SnGe3Si2N8 (Imm2, orthorhombic), Al at the Si position, 1 in 4 / PBEsol / lattice parameter a: 5.827 Å / length of lattice vector b: 5.842 Å / unit-cell edge length c: 8.254 Å / average nearest-neighbor distance at the 6-coordinate dopant site: 2.003 Å / volume change per atom: 1.142 %
MoTiSe2Te2 (P3m1) / r2SCAN+D3(BJ) / lattice parameter a: 3.509 Å / unit-cell edge length c: 13.37 Å